formula  symmetry  theory  atomisation energy per atom calculated with diffusion QMC [eV per atom]  experiment
Al4CaSrO8  Imm2, no. 44  diffusion Monte Carlo on cohesion (with LDA's fixed nodes)  6.25  -
Sb2O5  C2/c, no. 15  diffusion Monte Carlo on cohesion (with LDA's fixed nodes)  4.26  cohesive energy 4.2 eV per atom
zinc-blende MgSe  F-43m  diffusion Monte Carlo on cohesion (with LDA's fixed nodes)  3.55  MgSe (phase not stated): cohesive energy 662 kJ/mol, or 3.43 eV per atom (heats of formation)
Sb3AsS6  Pmc21, no. 26  diffusion Monte Carlo on cohesion (with LDA's fixed nodes)  3.03  -
δ′-SrSiO3  P21/c  diffusion Monte Carlo on cohesion (with LDA's fixed nodes)  6.214  -
LiSCN  Pnma, no. 62  diffusion Monte Carlo on cohesion (with LDA's fixed nodes)  4.69  -
Al2Sr3O6  C2/c, no. 15  diffusion Monte Carlo on cohesion (with LDA's fixed nodes)  5.79  -
SbAsF6OHCl3  Pnma, no. 62  diffusion Monte Carlo on cohesion (with LDA's fixed nodes)  3.21  -
ScNa3Br6  P-31c, no. 163  diffusion Monte Carlo on cohesion (with LDA's fixed nodes)  3.439  -
SrP2  Pna21  diffusion Monte Carlo on cohesion (with LDA's fixed nodes)  3.57  -
Ba3P4  Fdd2  diffusion Monte Carlo on cohesion (with LDA's fixed nodes)  3.82  -
LiCN  Pnma, no. 62  diffusion Monte Carlo on cohesion (with LDA's fixed nodes)  5.04  -
δ-Y2S3  -  diffusion Monte Carlo on cohesion (with LDA's fixed nodes)  5.95  cohesive energy 5.91 eV per atom (heats of formation)
Sr4BaO5  R-3m, no. 166  diffusion Monte Carlo on cohesion (with LDA's fixed nodes)  5.12  -
C6H14N4  P21/c, no. 14  diffusion Monte Carlo on cohesion (with LDA's fixed nodes)  4.27  -
Ca3Sr5Si4  Pm, no. 6  diffusion Monte Carlo on cohesion (with LDA's fixed nodes)  3.18  -
Na2O2  P-62m  diffusion Monte Carlo on cohesion (with LDA's fixed nodes)  3.11  -
SbI3Br2Cl6  P-1, no. 2  diffusion Monte Carlo on cohesion (with LDA's fixed nodes)  1.94  -
Y2Sr3O6  I4/mmm, no. 139  diffusion Monte Carlo on cohesion (with LDA's fixed nodes)  5.93  -
Al2SrSb2O7  R32, no. 155  diffusion Monte Carlo on cohesion (with LDA's fixed nodes)  5.38  -
pyrazine (C4H4N2)  -  diffusion Monte Carlo on cohesion (with LDA's fixed nodes)  4.90  -
AlSiCN  Pmm2  diffusion Monte Carlo on cohesion (with LDA's fixed nodes)  5.95  -
Ca2SrP2  P-3m1, no. 164  diffusion Monte Carlo on cohesion (with LDA's fixed nodes)  3.72  -
Mg5SeS4  C2/m, no. 12  diffusion Monte Carlo on cohesion (with LDA's fixed nodes)  3.87  -
Sc2TeS2  Immm  diffusion Monte Carlo on cohesion (with LDA's fixed nodes)  5.11  -
MgScO(BO3)  Pmc21  diffusion Monte Carlo on cohesion (with LDA's fixed nodes)  6.45  -
BeMgTe2  I-42d, no. 122  diffusion Monte Carlo on cohesion (with LDA's fixed nodes)  3.18  -
CsCa(N3)3·H2O  P-1, no. 2  diffusion Monte Carlo on cohesion (with LDA's fixed nodes)  4.07  -
NaC2H3N4·2H2O  P-1, no. 2  diffusion Monte Carlo on cohesion (with LDA's fixed nodes)  4.13  -
NaCaP  P-62m  diffusion Monte Carlo on cohesion (with LDA's fixed nodes)  3.04  -
BeSr2N2  C2/m, no. 12  diffusion Monte Carlo on cohesion (with LDA's fixed nodes)  4.14  -
urea phase I (CH4ON2)  -  diffusion Monte Carlo on cohesion (with LDA's fixed nodes)  4.23  -